Computed values

compound  symmetry  case  theory  remark  result  experimental value
SnGe3W4O16  R3  -  DFT (r2SCAN)  -  bulk modulus B0 14 GPa  -
LiSrAs  #187  (202̄1) surface  r2SCAN+rVV10  may be polar  surface energy 0.83 J m⁻²  -
CaCeTiN₃  #15  -  DFT (r2SCAN)  -  bulk modulus B0 99 GPa  -
Ta₂Si₃As  #51  -  DFT (r2SCAN)  -  density ρ 9.19 g/cm3; E_compound − E_competing phases 43 meV/atom; E_coh per atom 5.92 eV atom⁻¹; density of states at the Fermi level 0.21 per eV per atom  -
Ag₂GeTe₂S  #36  -  r2SCAN+rVV10  -  bulk modulus B0 49 GPa  -
Ti₃NbC₄  #65  -  DFT (r2SCAN)  -  calculated band gap Eg 0.00 eV  -
Hf2Pd7Pt6  P63/mcm  -  DFT (r2SCAN)  -  shear modulus 68 GPa; elastic modulus 185 GPa  -
Li₃₂Hf₁₆AsN₃₁  #156  -  DFT (r2SCAN)  -  formation energy -1.32 eV atom⁻¹  -
beta-antimony(III) bromide  -  -  r2SCAN+rVV10  -  bulk modulus B0 10 GPa  -
MgNi4Zn5Ge2  Imma  -  r2SCAN+rVV10  -  bulk modulus B0 136 GPa  -
Mg₂Cd₃ZnO₆  #12  start: HSE06  G0W0 from HSE06  -  min. Eg^dir (G0W0, HSE06 start) 3.31 eV; difference between the lowest direct and fundamental band gaps (E_dir − Eg) from G₀W₀ on top of HSE06 0.32 eV  -
NiAl₂GeO₆  #146  -  PBE0  -  calculated minimum direct energy gap 6.32 eV; calculated band gap in the presence of spin-orbit coupling 6.26 eV; density ρ 5.20 g/cm3; E_compound − E_competing phases 40 meV/atom  -
KNa₂CuGe₃Si  #31  -  DFT (r2SCAN)  -  bulk modulus B0 27 GPa  -
VMoReN₃  #166  -  DFT (r2SCAN)  -  density ρ 10.68 g/cm3; E_coh per atom 6.02 eV atom⁻¹; density of states at the Fermi level 0.30 per eV per atom  -
W₃C₂  #194  -  DFT (r2SCAN)  -  bulk modulus B0 361 GPa  -
Ti3Al5  C2/m  -  DFT (r2SCAN)  -  formation energy -0.43 eV atom⁻¹  -
germanium(IV) oxide  #60  -  hybrid DFT (HSE06)  -  formation energy -1.68 eV atom⁻¹  GeO2 (phase not stated): formation enthalpy -580 kJ/mol (298 K)
Ta₄C₅  #87  -  DFT (r2SCAN)  -  bulk modulus B0 264 GPa  -
carborundum  #173  element: C  r2SCAN, initial state alone  -  mean C 1s core-electron binding energy (CEBE) neglecting final-state effects 281.80 eV; span of 1s core-level energies over all carbon sites without final-state effects 0.27 eV  -
KNi₁₀Ge₅  #123  -  DFT (r2SCAN)  -  net magnetization 0.00 μB per atom  -
SrLa₃Hf₂Ru₂O₁₂  #1  -  DFT (r2SCAN)  -  bulk modulus B0 180 GPa  -
YNb₃O₆  #193  -  DFT (r2SCAN)  -  shear modulus 111 GPa; elastic modulus 274 GPa  -
Ba4La3H17  R-3  -  hybrid DFT (HSE06)  -  calculated minimum direct energy gap 3.53 eV; calculated band gap in the presence of spin-orbit coupling 3.53 eV  -
W₃NiGa₂C  #227  -  DFT-PBEsol  -  bulk modulus B0 275 GPa  -